formula	space group	system	theory	remark	result
(11-20) hexagonal Zr4AsN2S surface	No. 187	8.4 Å slab	HSE06	-	work function Φ 3.15 eV
orthorhombic Ti5Ge2Si	No. 69	neutral Ti-on-Ge antisite, supercell size: 32 atoms, reference: pure elements	PBEsol	-	E_form 2.32 eV
Cu2ZnAlTe4	I-42m	neutral Al-on-Cu antisite, 32-atom cell, from the pure elements	r²SCAN+rVV10+SOC	doubtful: it includes the strain energy of another functional's geometry	E_form -1.32 eV
Ti2CGe MAX phase	No. 194	neutral native C interstitial, simulation box of 32 atoms	LDA	-	average DOS within approximately ±0.4 eV of the Fermi level 0.407 states/eV per atom